HSE06 on r²SCAN geometries gives a Ga atom (bonded to 4 O; 2.99 Å from the defect) at interstitial H (charge -1; as a hydroxyl; nearest metals Zn at 2.5 Å, In at 2.7 Å, Zn at 2.7 Å, Ga at 3.0 Å and Zn at 3.2 Å) in a-InGaZnO$_4$ (low density, 5.24 g/cc) (remark: such values missed their lab check; a learned potential made the glass; metals trap two of the electrons, and in HSE06 such forms are almost never as stable as charge +1; includes a lasting rearrangement of the glass) a nuclear quadrupole coupling constant C_Q of ⁷¹Ga of 26.5 MHz.